## h-boron nitride, nickel at an interstitial site
r²SCAN+rVV10 results
distance from the Ni atom to its nearest neighbour, N (charge +2): 2.19 Å
distance from the Ni atom to its nearest neighbour, N (charge +1): 2.17 Å
distance from the Ni atom to its nearest neighbour, N (charge 0): 1.95 Å
distance from the Ni atom to its nearest neighbour, B (charge -2): 2.02 Å